First-principles data

film of NiAs(101̄1) on cubic ZnS(110) | r²SCAN+rVV10 | shortest film–substrate distance: 2.17 Å | interface dipole: -0.446 eV
C₉Cs (P6/mmm) | r²SCAN | cell volume per atom: 15 A^3/atom
film of RbAgO(110) on SnO₂(101) | r²SCAN+rVV10 | interfacial work of separation: 1.11 J m⁻² | shortest film–substrate distance: 2.13 Å | interface dipole: -4.32 eV
film of Ti₃AlN(100) on BaSnO₃(100) | r²SCAN+rVV10 | shortest film–substrate distance: 2.10 Å | interface dipole: 0.219 eV